Relaxed structures from a DFT study of B substituting for Si at the coincidence interface of Si-terminated NiSi2(111) with Ta-terminated WC-type TaN(0001)

They can include metastable forms and reference structures, such as a clean host or a free molecule. Learned potentials proposed many of the starting structures, and made any amorphous part.

A periodic cell (BN36Ni35Si69Ta48), relaxed in r2SCAN with the first 45 atoms held:
189
Lattice="9.52 3.2978 0 -7.616 6.5957 0 0 0 26.9676" pbc="T T T"
Si 3.81 4.396 0.139
N -1.902 5.495 21.661
N 4.791 1.666 21.769
N 1.925 2.19 21.811
N -0.964 2.732 21.757
N 6.663 3.867 21.811
N 0.955 4.912 21.769
N -4.764 6.065 21.757
N -7.614 6.595 21.839
N 5.684 6.611 21.769
N 2.842 7.132 21.811
N 0.023 7.69 21.757
N 3.81 4.396 21.869
Ta -2.245 3.911 23.131
Ta -0.358 5.991 23.131
Ta -3.103 6.585 23.131
Ta 6.404 2.234 23.228
Ta 0.64 3.231 23.228
Ta 4.386 7.724 23.228
Ta -1.256 1.156 23.312
Ta -5.983 7.106 23.312
Ta 1.533 8.225 23.312
Ta 3.572 2.708 23.351
Ta 5.392 5.034 23.351
Ta 2.467 5.447 23.351
Si -1.953 3.098 25.421
Si 5.538 3.337 25.393
Si 2.029 3.43 25.393
Si 3.864 6.422 25.393
Si -7.614 6.595 25.382
Si -3.953 6.738 25.421
Si 0.2 6.65 25.421
Ni -1.902 5.495 25.767
Ni 0.037 2.178 26.053
Ni -5.744 5.476 26.053
Ni 0.002 8.833 26.053
Ni 3.757 2.24 26.371
Ni 5.704 5.428 26.371
Ni 1.97 5.52 26.371
Si -3.798 4.416 26.811
Si -0.019 4.393 26.811
Si -1.889 7.677 26.811
Si 1.878 1.098 26.934
Si 7.633 4.372 26.934
Si 1.92 7.719 26.934
Si -1.924 5.505 1.308
Si -0.021 2.21 1.448
Si -5.736 5.512 1.447
Si -0.015 8.804 1.444
Si 3.776 2.226 1.637
Si 1.899 5.505 1.635
Si 5.671 5.492 1.636
Ni -3.831 4.457 2.25
Ni -1.886 7.677 2.243
Ni 1.841 1.091 2.32
Ni -0.07 4.396 2.259
Ni 7.626 4.393 2.307
Ni 1.879 7.75 2.317
Ni 3.776 4.406 2.468
Si -1.957 3.313 3.071
Si 1.841 3.304 3.103
Si 5.708 3.29 3.082
Si 9.485 3.316 3.145
Si -3.821 6.631 3.066
Si -0.016 6.597 3.084
Si 3.783 6.636 3.094
Si -0.086 4.416 4.624
Si 7.574 4.425 4.643
Si -3.864 4.46 4.613
Si -1.917 7.705 4.606
Si 1.835 1.115 4.659
Si 3.743 4.417 4.728
Si 1.854 7.743 4.658
Ni -2.007 3.327 5.415
Ni 1.812 3.315 5.437
Ni 5.671 3.308 5.4
Ni -0.023 6.609 5.438
Ni 3.754 6.631 5.424
Ni -3.837 6.668 5.409
Ni 9.449 3.337 5.5
Si -0.101 2.258 6.238
Si 3.75 2.253 6.231
Si -5.738 5.534 6.169
Si -1.956 5.53 6.223
Si 5.637 5.507 6.239
Si -0.08 8.811 6.242
Si 1.857 5.51 6.258
Si 5.618 3.333 7.757
Si -2.02 3.36 7.784
Si 1.798 3.35 7.791
Si 9.424 3.354 7.811
Si -3.841 6.648 7.771
Si -0.079 6.632 7.802
Si 3.742 6.615 7.775
Ni -5.738 5.512 8.438
Ni -1.967 5.542 8.523
Ni -0.117 2.296 8.554
Ni 3.734 2.28 8.562
Ni 1.837 5.505 8.61
Ni 5.598 5.515 8.572
Ni -0.141 8.861 8.566
Si 1.812 1.116 9.181
Si 1.821 7.761 9.192
Si 7.518 4.497 9.381
Si 3.728 4.446 9.477
Si -3.809 4.453 9.453
Si -2.02 7.662 9.486
Si -0.156 4.499 9.552
Si -5.817 5.507 10.734
Si 3.7 2.232 10.907
Si -0.132 2.341 10.893
Si -0.176 8.92 10.872
Si 1.766 5.527 10.978
Si 5.59 5.564 10.959
Ni 1.724 1.108 11.393
Ni 1.768 7.823 11.41
Ni 7.552 4.527 11.696
Ni -4.054 4.389 11.755
Ni 3.678 4.425 11.888
Ni -2.103 7.767 11.876
Ni -0.013 4.424 12.059
Si 1.878 3.122 12.441
Si 9.462 3.317 12.366
Si 5.661 3.374 12.418
Si -2.071 5.446 12.395
Si -4.274 6.594 12.393
Si 3.511 6.716 12.424
Si 0.014 6.95 12.398
B -0.984 2.705 12.839
Ta 1.623 8.184 14.427
Ta 1.62 0.591 14.45
Ta 3.547 2.776 14.524
Ta -2.25 3.848 14.507
Ta -5.018 4.428 14.549
Ta 8.235 4.387 14.487
Ta 5.402 4.947 14.506
Ta 2.56 5.439 14.536
Ta 0.596 3.289 14.604
Ta -0.296 5.959 14.628
Ta -3.121 6.646 14.608
Ta -1.247 8.738 14.566
N -7.596 6.581 15.934
N 4.788 1.666 16.041
N 1.935 2.209 15.988
N -0.967 2.723 16.003
N -3.806 3.297 16.011
N 6.65 3.836 15.987
N 3.829 4.395 16.003
N -1.902 5.48 16.04
N -4.75 6.077 15.995
N 2.886 7.122 15.962
N 0.042 7.67 16.004
N 0.979 4.931 16.058
Ta -2.219 3.835 17.436
Ta -5.07 4.397 17.436
Ta 8.259 4.383 17.426
Ta 5.405 4.942 17.442
Ta -6.022 7.143 17.422
Ta 1.607 8.24 17.416
Ta -1.249 8.791 17.448
Ta 3.503 2.748 17.453
Ta 0.646 3.286 17.458
Ta 2.556 5.492 17.453
Ta -0.299 6.038 17.459
Ta -3.165 6.596 17.454
N 4.77 1.659 18.894
N 1.918 2.19 18.898
N -0.946 2.731 18.886
N 6.673 3.849 18.896
N 3.819 4.395 18.91
N 0.974 4.935 18.899
N -1.898 5.489 18.875
N -4.764 6.048 18.884
N -7.607 6.59 18.886
N 5.709 6.588 18.887
N 2.86 7.141 18.893
N 0.022 7.698 18.887
Ta 6.361 2.208 20.345
Ta 0.646 3.281 20.346
Ta -2.224 3.836 20.307
Ta -0.3 6.041 20.312
Ta -3.172 6.604 20.31
Ta 4.434 7.694 20.341
Ta 1.589 0.55 20.356
Ta 3.502 2.752 20.376
Ta 8.254 4.39 20.356
Ta 5.393 4.946 20.374
Ta 2.548 5.487 20.376
Ta 1.597 8.243 20.355

A periodic cell (BN36Ni35Si69Ta48), relaxed in r2SCAN with the first 45 atoms held:
189
Lattice="9.52 3.2978 0 -7.616 6.5957 0 0 0 26.9676" pbc="T T T"
Si 3.81 4.396 0.139
N -1.902 5.495 21.661
N 4.791 1.666 21.769
N 1.925 2.19 21.811
N -0.964 2.732 21.757
N 6.663 3.867 21.811
N 0.955 4.912 21.769
N -4.764 6.065 21.757
N -7.614 6.595 21.839
N 5.684 6.611 21.769
N 2.842 7.132 21.811
N 0.023 7.69 21.757
N 3.81 4.396 21.869
Ta -2.245 3.911 23.131
Ta -0.358 5.991 23.131
Ta -3.103 6.585 23.131
Ta 6.404 2.234 23.228
Ta 0.64 3.231 23.228
Ta 4.386 7.724 23.228
Ta -1.256 1.156 23.312
Ta -5.983 7.106 23.312
Ta 1.533 8.225 23.312
Ta 3.572 2.708 23.351
Ta 5.392 5.034 23.351
Ta 2.467 5.447 23.351
Si -1.953 3.098 25.421
Si 5.538 3.337 25.393
Si 2.029 3.43 25.393
Si 3.864 6.422 25.393
Si -7.614 6.595 25.382
Si -3.953 6.738 25.421
Si 0.2 6.65 25.421
Ni -1.902 5.495 25.767
Ni 0.037 2.178 26.053
Ni -5.744 5.476 26.053
Ni 0.002 8.833 26.053
Ni 3.757 2.24 26.371
Ni 5.704 5.428 26.371
Ni 1.97 5.52 26.371
Si -3.798 4.416 26.811
Si -0.019 4.393 26.811
Si -1.889 7.677 26.811
Si 1.878 1.098 26.934
Si 7.633 4.372 26.934
Si 1.92 7.719 26.934
Si -1.906 5.504 1.305
Si -0.007 2.2 1.444
Si -5.716 5.506 1.446
Si 0.003 8.802 1.445
Si 3.799 2.227 1.635
Si 1.919 5.499 1.633
Si 5.695 5.491 1.634
Ni -0.051 4.383 2.247
Ni -3.803 4.456 2.249
Ni -1.863 7.678 2.249
Ni 1.865 1.089 2.306
Ni 7.644 4.386 2.317
Ni 1.901 7.74 2.309
Ni 3.804 4.41 2.462
Si -0.003 0.009 3.13
Si -1.932 3.307 3.077
Si 1.871 3.3 3.089
Si 5.726 3.289 3.096
Si -3.798 6.63 3.065
Si 0.009 6.582 3.069
Si 3.813 6.637 3.092
Si 1.886 1.113 4.64
Si -0.042 4.391 4.609
Si -3.812 4.457 4.61
Si -1.874 7.699 4.609
Si 1.895 7.725 4.644
Si 3.796 4.426 4.721
Si 7.615 4.407 4.654
Ni -1.957 3.308 5.429
Ni 1.877 3.318 5.412
Ni 5.7 3.307 5.429
Ni 0.02 6.569 5.415
Ni 3.809 6.647 5.421
Ni -3.794 6.667 5.401
Ni -0.006 0.017 5.471
Si -0.02 2.242 6.198
Si -5.678 5.539 6.206
Si -1.919 5.521 6.22
Si 1.921 5.51 6.247
Si -0.023 8.781 6.172
Si 3.782 2.245 6.262
Si 5.676 5.512 6.254
Si -0.012 0.024 7.771
Si -1.941 3.347 7.791
Si 5.651 3.32 7.782
Si 1.879 3.36 7.769
Si -0.022 6.581 7.781
Si 3.814 6.644 7.777
Si -3.787 6.662 7.765
Ni -0.088 8.786 8.439
Ni -0.003 2.271 8.49
Ni -5.662 5.536 8.51
Ni -1.925 5.523 8.518
Ni 3.763 2.283 8.626
Ni 1.926 5.524 8.587
Ni 5.653 5.524 8.606
Si 7.618 4.424 9.171
Si 1.874 7.766 9.193
Si 1.891 1.135 9.347
Si -3.719 4.437 9.528
Si -0.054 4.496 9.47
Si 3.785 4.469 9.519
Si -1.987 7.651 9.469
Si -0.103 8.836 10.712
Si 0.067 2.229 10.779
Si -5.575 5.552 10.824
Si 3.693 2.383 11.008
Si 1.926 5.583 10.986
Si 5.722 5.566 10.969
Ni 7.697 4.369 11.387
Ni 1.915 7.926 11.424
Ni 0.175 4.336 11.817
Ni -2.077 7.8 11.831
Ni -3.752 4.324 12.024
Ni 3.832 4.563 12.004
Ni 1.719 2.103 12.341
Si -4.402 6.947 12.339
Si 0.115 0.18 12.377
Si -1.691 3.027 12.368
Si 5.86 3.444 12.425
Si -1.785 5.534 12.434
Si 3.608 6.809 12.469
Si 0.082 7.193 12.474
B 1.997 4.024 12.768
Ta 3.501 2.752 14.442
Ta 1.626 8.22 14.433
Ta 1.597 0.566 14.541
Ta 0.606 3.29 14.517
Ta 8.19 4.395 14.452
Ta 5.365 4.966 14.542
Ta -2.268 3.872 14.61
Ta -5.03 4.435 14.612
Ta 2.569 5.46 14.56
Ta -0.289 5.984 14.61
Ta -3.143 6.609 14.556
Ta -1.266 8.734 14.564
N 1.894 9.888 15.95
N 4.755 1.649 16.009
N 1.908 2.217 15.963
N -0.97 2.724 16.003
N 6.643 3.837 15.972
N 3.814 4.383 15.991
N 0.98 4.911 16.021
N -1.893 5.503 16.049
N -4.749 6.076 16.032
N 2.874 7.146 15.996
N 0.032 7.677 15.999
N 5.702 6.589 16.054
Ta 1.584 0.553 17.439
Ta 3.494 2.745 17.432
Ta 0.637 3.284 17.438
Ta 8.249 4.386 17.422
Ta -3.17 6.602 17.45
Ta 1.595 8.243 17.426
Ta -1.263 8.791 17.44
Ta -2.219 3.838 17.459
Ta -5.077 4.4 17.465
Ta 5.395 4.937 17.454
Ta 2.547 5.491 17.454
Ta -0.303 6.039 17.455
N 4.763 1.66 18.888
N 1.912 2.194 18.894
N -0.947 2.73 18.886
N 6.667 3.848 18.896
N 3.811 4.39 18.908
N 0.967 4.933 18.892
N -1.899 5.495 18.877
N -4.767 6.052 18.893
N 5.704 6.585 18.899
N 2.853 7.141 18.9
N 0.013 7.7 18.885
N 1.904 9.89 18.891
Ta 6.357 2.208 20.343
Ta 0.643 3.282 20.343
Ta -2.225 3.836 20.312
Ta -0.303 6.042 20.311
Ta -3.174 6.606 20.311
Ta 4.431 7.695 20.349
Ta 1.586 0.552 20.36
Ta 3.498 2.752 20.372
Ta 8.251 4.39 20.357
Ta 5.389 4.945 20.377
Ta 2.544 5.486 20.376
Ta 1.593 8.243 20.358

A periodic cell (BN36Ni35Si69Ta48), relaxed in r2SCAN with the first 45 atoms held:
189
Lattice="9.52 3.2978 0 -7.616 6.5957 0 0 0 26.9676" pbc="T T T"
Si 3.81 4.396 0.139
N -1.902 5.495 21.661
N 4.791 1.666 21.769
N 1.925 2.19 21.811
N -0.964 2.732 21.757
N 6.663 3.867 21.811
N 0.955 4.912 21.769
N -4.764 6.065 21.757
N -7.614 6.595 21.839
N 5.684 6.611 21.769
N 2.842 7.132 21.811
N 0.023 7.69 21.757
N 3.81 4.396 21.869
Ta -2.245 3.911 23.131
Ta -0.358 5.991 23.131
Ta -3.103 6.585 23.131
Ta 6.404 2.234 23.228
Ta 0.64 3.231 23.228
Ta 4.386 7.724 23.228
Ta -1.256 1.156 23.312
Ta -5.983 7.106 23.312
Ta 1.533 8.225 23.312
Ta 3.572 2.708 23.351
Ta 5.392 5.034 23.351
Ta 2.467 5.447 23.351
Si -1.953 3.098 25.421
Si 5.538 3.337 25.393
Si 2.029 3.43 25.393
Si 3.864 6.422 25.393
Si -7.614 6.595 25.382
Si -3.953 6.738 25.421
Si 0.2 6.65 25.421
Ni -1.902 5.495 25.767
Ni 0.037 2.178 26.053
Ni -5.744 5.476 26.053
Ni 0.002 8.833 26.053
Ni 3.757 2.24 26.371
Ni 5.704 5.428 26.371
Ni 1.97 5.52 26.371
Si -3.798 4.416 26.811
Si -0.019 4.393 26.811
Si -1.889 7.677 26.811
Si 1.878 1.098 26.934
Si 7.633 4.372 26.934
Si 1.92 7.719 26.934
Si -1.921 5.499 1.306
Si -0.017 2.197 1.448
Si -5.734 5.503 1.444
Si -0.012 8.796 1.443
Si 3.784 2.222 1.636
Si 1.904 5.494 1.631
Si 5.677 5.488 1.634
Ni -0.066 4.381 2.246
Ni -3.829 4.453 2.247
Ni -1.88 7.668 2.246
Ni 1.854 1.08 2.313
Ni 7.627 4.382 2.304
Ni 1.882 7.733 2.31
Ni 3.787 4.405 2.463
Si -1.954 3.305 3.06
Si 1.853 3.295 3.084
Si 5.71 3.279 3.084
Si 9.494 3.301 3.12
Si -3.812 6.621 3.075
Si -0.011 6.577 3.076
Si 3.79 6.63 3.097
Si 1.858 1.096 4.647
Si -3.854 4.449 4.609
Si -0.074 4.389 4.607
Si 7.579 4.403 4.637
Si -1.905 7.684 4.609
Si 1.86 7.713 4.646
Si 3.762 4.41 4.722
Ni -2.002 3.308 5.393
Ni 1.838 3.3 5.4
Ni 5.674 3.289 5.407
Ni -3.818 6.647 5.427
Ni -0.015 6.567 5.426
Ni 3.766 6.625 5.433
Ni 9.465 3.308 5.452
Si -0.078 2.24 6.176
Si 3.752 2.235 6.244
Si -5.728 5.526 6.179
Si -1.94 5.501 6.242
Si 5.65 5.493 6.236
Si -0.064 8.77 6.198
Si 1.872 5.486 6.257
Si 9.445 3.313 7.742
Si -2.003 3.345 7.755
Si 1.834 3.333 7.754
Si 5.621 3.308 7.763
Si -3.819 6.619 7.797
Si -0.056 6.56 7.809
Si 3.768 6.613 7.784
Ni -0.079 2.281 8.446
Ni -5.743 5.525 8.46
Ni -0.115 8.811 8.491
Ni 3.73 2.249 8.585
Ni -1.935 5.493 8.558
Ni 1.878 5.467 8.604
Ni 5.629 5.502 8.567
Si 1.761 1.139 9.22
Si 7.596 4.455 9.247
Si 1.827 7.722 9.178
Si -3.808 4.442 9.453
Si 3.776 4.437 9.49
Si -2.018 7.635 9.479
Si -0.171 4.353 9.717
B -0.21 2.006 10.425
Si -5.821 5.554 10.751
Si -0.187 8.85 10.777
Si 3.648 2.258 10.919
Si 1.824 5.523 10.95
Si 5.651 5.589 10.973
Ni 1.57 1.206 11.428
Ni 1.782 7.798 11.393
Ni 7.606 4.419 11.458
Ni -4.04 4.445 11.761
Ni 3.764 4.453 11.903
Ni -2.148 7.812 11.883
Ni 0.112 4.723 12.22
Si -0.378 2.47 12.387
Si 5.787 3.439 12.418
Si -2.05 5.498 12.414
Si -4.306 6.705 12.368
Si 3.549 6.723 12.416
Si 1.81 9.811 12.399
Si 1.952 3.252 12.493
Si -0.005 7.07 12.453
Ta 1.609 0.597 14.453
Ta 3.55 2.771 14.541
Ta -2.234 3.846 14.479
Ta 8.221 4.376 14.477
Ta 5.388 4.962 14.523
Ta 2.547 5.446 14.522
Ta 1.622 8.196 14.456
Ta 0.601 3.3 14.631
Ta -5.011 4.428 14.551
Ta -0.315 5.984 14.645
Ta -3.138 6.652 14.606
Ta -1.252 8.742 14.573
N -7.606 6.588 15.94
N 4.786 1.663 16.048
N 1.933 2.212 15.998
N -0.967 2.724 16.009
N -3.799 3.304 16.004
N 6.653 3.839 15.983
N 3.821 4.402 16.008
N -1.912 5.473 16.032
N -4.759 6.084 15.997
N 2.889 7.127 15.966
N 0.035 7.679 16.018
N 0.973 4.939 16.059
Ta 1.592 0.551 17.427
Ta -2.22 3.838 17.433
Ta -5.072 4.401 17.437
Ta 8.256 4.387 17.428
Ta 5.404 4.947 17.445
Ta 1.605 8.244 17.424
Ta 3.502 2.752 17.457
Ta 0.643 3.289 17.466
Ta 2.555 5.497 17.453
Ta -0.303 6.041 17.465
Ta -3.168 6.598 17.454
Ta -1.252 8.793 17.454
N 4.769 1.661 18.897
N 1.916 2.192 18.902
N -0.949 2.733 18.887
N 6.672 3.852 18.898
N 3.817 4.398 18.912
N 0.973 4.938 18.901
N -1.901 5.49 18.876
N -4.766 6.049 18.886
N -7.609 6.593 18.889
N 5.708 6.591 18.886
N 2.86 7.143 18.895
N 0.02 7.701 18.891
Ta 6.36 2.209 20.347
Ta 0.645 3.283 20.349
Ta -2.225 3.837 20.308
Ta -0.301 6.042 20.314
Ta -3.173 6.605 20.311
Ta 4.434 7.695 20.342
Ta 1.589 0.551 20.358
Ta 3.501 2.754 20.378
Ta 8.253 4.391 20.358
Ta 5.392 4.948 20.374
Ta 2.547 5.488 20.377
Ta 1.597 8.244 20.358

A periodic cell (BN36Ni35Si69Ta48), relaxed in r2SCAN with the first 45 atoms held:
189
Lattice="9.52 3.2978 0 -7.616 6.5957 0 0 0 26.9676" pbc="T T T"
Si 3.81 4.396 0.139
N -1.902 5.495 21.661
N 4.791 1.666 21.769
N 1.925 2.19 21.811
N -0.964 2.732 21.757
N 6.663 3.867 21.811
N 0.955 4.912 21.769
N -4.764 6.065 21.757
N -7.614 6.595 21.839
N 5.684 6.611 21.769
N 2.842 7.132 21.811
N 0.023 7.69 21.757
N 3.81 4.396 21.869
Ta -2.245 3.911 23.131
Ta -0.358 5.991 23.131
Ta -3.103 6.585 23.131
Ta 6.404 2.234 23.228
Ta 0.64 3.231 23.228
Ta 4.386 7.724 23.228
Ta -1.256 1.156 23.312
Ta -5.983 7.106 23.312
Ta 1.533 8.225 23.312
Ta 3.572 2.708 23.351
Ta 5.392 5.034 23.351
Ta 2.467 5.447 23.351
Si -1.953 3.098 25.421
Si 5.538 3.337 25.393
Si 2.029 3.43 25.393
Si 3.864 6.422 25.393
Si -7.614 6.595 25.382
Si -3.953 6.738 25.421
Si 0.2 6.65 25.421
Ni -1.902 5.495 25.767
Ni 0.037 2.178 26.053
Ni -5.744 5.476 26.053
Ni 0.002 8.833 26.053
Ni 3.757 2.24 26.371
Ni 5.704 5.428 26.371
Ni 1.97 5.52 26.371
Si -3.798 4.416 26.811
Si -0.019 4.393 26.811
Si -1.889 7.677 26.811
Si 1.878 1.098 26.934
Si 7.633 4.372 26.934
Si 1.92 7.719 26.934
Si -1.904 5.495 1.304
Si -0.001 2.193 1.443
Si -5.715 5.499 1.443
Si 0.005 8.793 1.442
Si 3.801 2.215 1.634
Si 1.923 5.491 1.634
Si 5.699 5.48 1.633
Ni -3.804 4.446 2.243
Ni -0.046 4.373 2.245
Ni -1.861 7.665 2.244
Ni 1.868 1.076 2.313
Ni 7.653 4.376 2.311
Ni 1.902 7.734 2.312
Ni 3.808 4.395 2.459
Si -1.93 3.297 3.066
Si 1.875 3.288 3.087
Si 5.735 3.276 3.085
Si -3.793 6.616 3.065
Si 0.012 6.571 3.067
Si 3.816 6.624 3.086
Si 1.904 9.892 3.139
Si 1.891 1.087 4.648
Si -3.813 4.436 4.602
Si -0.034 4.371 4.604
Si 7.629 4.391 4.646
Si -1.867 7.676 4.603
Si 1.899 7.707 4.648
Si 3.806 4.394 4.716
Ni -1.958 3.294 5.407
Ni 1.884 3.29 5.411
Ni 5.725 3.283 5.409
Ni 0.025 6.549 5.409
Ni -3.784 6.639 5.407
Ni 3.811 6.612 5.41
Ni 1.901 9.891 5.495
Si -0.029 2.23 6.193
Si 3.808 2.221 6.235
Si -5.672 5.502 6.191
Si -1.906 5.494 6.219
Si 1.923 5.481 6.236
Si 5.688 5.483 6.236
Si -0.018 8.752 6.193
Si -1.944 3.32 7.768
Si 1.898 3.311 7.76
Si 5.696 3.286 7.76
Si -0.008 6.549 7.77
Si -3.772 6.611 7.768
Si 3.819 6.587 7.761
Si 1.899 9.89 7.797
Ni -0.014 2.266 8.484
Ni -5.651 5.467 8.482
Ni -1.909 5.493 8.528
Ni -0.062 8.748 8.486
Ni 3.816 2.234 8.577
Ni 1.928 5.465 8.578
Ni 5.67 5.485 8.579
Si 1.889 1.086 9.197
Si 7.627 4.39 9.2
Si 1.896 7.707 9.197
Si -3.715 4.408 9.501
Si 3.803 4.394 9.462
Si -0.065 4.473 9.5
Si -1.949 7.599 9.501
Si -0.002 2.263 10.796
Si -5.662 5.452 10.794
Si -0.072 8.76 10.797
Si 3.812 2.201 10.943
Si 1.895 5.479 10.945
Si 5.695 5.499 10.944
Ni 1.827 1.074 11.423
Ni 7.661 4.34 11.425
Ni 1.911 7.762 11.423
Ni -3.756 4.303 11.935
Ni 3.801 4.397 11.904
Ni 0.037 4.489 11.934
Ni -2.025 7.677 11.935
Si -1.747 3.067 12.348
Si 0.098 6.846 12.347
Si 1.903 3.152 12.431
Si 5.82 3.365 12.428
Si -4.098 6.558 12.353
Si 3.672 6.663 12.433
Si 1.898 9.89 12.358
B -1.888 5.509 12.777
Ta 1.617 0.593 14.428
Ta 8.2 4.4 14.431
Ta 1.61 8.194 14.428
Ta 3.532 2.772 14.525
Ta 5.358 4.967 14.525
Ta 2.541 5.449 14.53
Ta 0.585 3.307 14.588
Ta -2.277 3.876 14.609
Ta -5.041 4.436 14.586
Ta -0.309 5.98 14.615
Ta -3.116 6.631 14.61
Ta -1.251 8.746 14.587
N -7.614 6.595 15.907
N 4.775 1.666 16.044
N 1.914 2.216 15.972
N -0.982 2.73 16.014
N 6.646 3.844 15.973
N 3.811 4.396 16.005
N 0.965 4.925 16.046
N -4.757 6.083 16.012
N 5.693 6.597 16.043
N 2.871 7.128 15.972
N 0.034 7.675 16.014
N -1.901 5.497 16.064
Ta 1.583 0.554 17.416
Ta 8.251 4.388 17.416
Ta 1.597 8.246 17.416
Ta 3.493 2.75 17.451
Ta 0.635 3.287 17.452
Ta -2.225 3.839 17.462
Ta -5.082 4.403 17.451
Ta 5.395 4.944 17.451
Ta 2.544 5.494 17.452
Ta -0.305 6.044 17.463
Ta -3.175 6.604 17.462
Ta -1.258 8.797 17.451
N 4.763 1.664 18.897
N 1.91 2.192 18.896
N -0.95 2.731 18.888
N 6.669 3.853 18.896
N 3.81 4.396 18.911
N 0.967 4.937 18.898
N -1.902 5.496 18.883
N -4.772 6.053 18.888
N -7.614 6.595 18.882
N 5.7 6.588 18.897
N 2.852 7.144 18.896
N 0.016 7.703 18.888
Ta 6.358 2.21 20.346
Ta 0.643 3.283 20.346
Ta -2.227 3.837 20.313
Ta -0.303 6.043 20.314
Ta -3.175 6.607 20.313
Ta 4.43 7.696 20.346
Ta 1.585 0.552 20.355
Ta 3.498 2.754 20.377
Ta 8.251 4.391 20.355
Ta 5.389 4.947 20.377
Ta 2.544 5.488 20.377
Ta 1.594 8.245 20.355
